According to DFT (PBEsol), the (100) facet of Al2 Hf3 in P4_2/mnm (15.0 Å film) has a workfunction of 3.82 eV.

According to DFT (PBEsol), Cu1 Mg1 O4 Si1 in Imma has a magnetic moment of 0.14 μB per atom.

According to optB88-vdW, the (110) facet of Sb2 Si1 Zn1 in I-42d (8.5 Å film) has an electron affinity (EA) of 4.55 eV.

At the HSE06 hybrid DFT level, B substituting for Si (B_Si) (next to 3 Ge and 1 Sn) in Ge1 Si2 Sn1 in R-3m (1 in 16) shows an electronic DOS in a window of about ±0.4 eV centered on the Fermi energy of 0.090 states/eV per atom.

According to HSE03, the (10-11) surface of TaPd3 in P63/mmc (13.2 Å film) (remark: doubtful: it includes the strain energy of another functional's geometry) has a γ_surf of 2.06 J m⁻².

According to r2SCAN meta-GGA, Re substituting for As (Re_As) in Ag3AsS4 (silver tetrathioarsenate) in Pmn2_1 (1 in 4) (remark: doubtful: two programs disagree under PBEsol) has a highest spin magnetic moment among all atomic sites of 0.939 μ_B.

At the HSE06 hybrid DFT level, the (010) facet of Pb4 S3 Se2 Sn1 in Cm (4.2 Å film) shows a valence band maximum below the vacuum level of 5.14 eV.

At the HSE06 hybrid DFT level, the (11-20) surface of La4Au2Ag3 in P-3m1 (10.2 Å film) shows a workfunction of 3.02 eV.

According to r2SCAN+rVV10, Ni substituting for Si (Ni_Si) in Ir2 Si1 in Pnma (1 in 8) (remark: doubtful: it includes the strain energy of another functional's geometry) has a substitution energy E_sub of 2.09 eV.

At the r2SCAN meta-GGA level, a neutral C vacancy in alpha-CTa2 in P-3m1 (27-atom cell) shows an electronic DOS in a window of about ±0.4 eV centered on the Fermi energy of 0.357 states/eV per atom.

According to HSE06 hybrid DFT, Li substituting for Zn (Li_Zn) in Cu1 Pt9 Zn2 in P4/mmm (1 in 8) has an electronic DOS in a window of about ±0.4 eV centered on the Fermi energy of 0.591 states/eV per atom.

According to r2SCAN+SOC, Ga8 Ge1 Pt6 in R-3 has an electronic DOS in a window of about ±0.4 eV centered on the Fermi energy of 0.199 states/eV per atom.

At the HSE06 hybrid DFT level, Co1 Ge2 Pt1 in P2_1/m shows an electronic DOS in a window of about ±0.4 eV centered on the Fermi energy of 0.157 states/eV per atom.

According to r2SCAN meta-GGA, the (010) facet of Hf2 N3 Y2 in C2/m (6.7 Å film) has a ⟨dNN⟩ of 2.149 Å, a slab thickness between the outermost nuclei of 5.226 Å and a min. internuclear distance of 2.022 Å.

At the DFT-LDA level, the neutral Zn vacancy (V_Zn) (site 2 of 2) in Cd1 Mg1 O6 Zn4 in P3 (36-atom cell) shows a total spin moment per cell of 1.907 μ_B and a highest spin magnetic moment among all atomic sites of 0.176 μ_B.

At the DFT (PBEsol) level, Mg2Cd2S3Se in P3m1 shows a calculated largest spacing between adjacent energy levels near the Fermi level of 1.318 eV and a calculated HOMO-LUMO gap of 1.318 eV.

According to r2SCAN+SOC, Ge substituting for Si (Ge_Si) in C1 Mo2 Si2 Y1 in P4/mmm (1 in 16) (remark: doubtful: it includes the strain energy of another functional's geometry) has a substitution energy E_sub of 0.28 eV.

According to r2SCAN+D3(BJ), a freestanding sheet of Hf1 S2 Se2 Zr1 in Pm (2 layers) (remark: doubtful) has a valence band maximum below the vacuum level of 6.08 eV.

According to HSE06 hybrid DFT, In4AlAsSb4 in Imm2 has a cell length a of 4.515 Å, a b-axis length of 4.515 Å, a cell parameter along the c axis of 31.88 Å, a density of 5.356 g/cm³, a ⟨dNN⟩ of 2.740 Å and a min. internuclear distance of 2.690 Å.

At the mBEEF level, the (110) facet of Ga2 Mg4 N1 in I4_1/amd (7.5 Å film) (remark: doubtful) shows an electronic DOS in a window of about ±0.2 eV centered on the Fermi energy of 0.409 states/eV per atom.

At the HSE06 hybrid DFT level, the (11-20) facet of Ir1 K1 S2 in R-3m (5.6 Å film) shows a workfunction of 3.79 eV.

According to TM, the (110) facet of Ca1 P1 Pt1 in Pmc2_1 (11.5 Å film) (remark: doubtful: the gap is so narrow that the bands may be crossed or inverted) has a calculated energy gap of 0.03 eV.

According to HSE06 hybrid DFT, the (001) facet of Cr1 Ni1 P1 in Pnma (10.0 Å film) (remark: not the ground state; doubtful: it includes the strain energy of another functional's geometry) has a γ_surf of 1.76 J m⁻².

According to HSE12, the (001) facet of AgNiO2 (silver nickel oxide) in C2/c (9.9 Å film) has a highest spin magnetic moment among all atomic sites of 1.020 μ_B.

According to DFT (PBEsol), Au8 Ba19 Bi4 La1 in C2/m has a calculated HOMO-LUMO gap of 0.000 eV.

At the HSE06 hybrid DFT level, the (100) surface of Pt8Ge in I4/mmm (4.1 Å film) shows a workfunction of 5.08 eV.

According to r2SCAN+rVV10, AlOCl (aluminum chloride oxide) in Pca2_1 has a directionally averaged hole effective mass (harmonic mean) of 1.577 m0.

At the PET-OMAD-S (machine-learned potential) level, Pb3Hg3SeTe5 in Cm shows a mean atomic volume of 34.7 A^3/atom.

At the HSE06 hybrid DFT level, a neutral Pt-on-vanadium antisite (Pt_V) (site 2 of 5) in As1 Pt3 V12 in Pmmm (32-atom cell) (remark: doubtful: the average over energy may be far from the value at the Fermi level itself, and can even change the other way) shows an electronic DOS in a window of about ±0.4 eV centered on the Fermi energy of 0.604 states/eV per atom.

According to HSE06 hybrid DFT, the (001) facet of Pd5 V4 in I4/mmm (5.5 Å film) has an electronic DOS in a window of about ±0.2 eV centered on the Fermi energy of 0.555 states/eV per atom.

According to r2SCAN+rVV10, the (010) facet of Ga1 In1 S2 in P2_1/m (5.5 Å film) has a valence band maximum below the vacuum level of 5.25 eV.

At the r2SCAN+rVV10 level, the (10-10) facet of Fe1 Pt6 V2 in P-62m (12.7 Å film) (remark: not the ground state) shows a workfunction of 5.10 eV.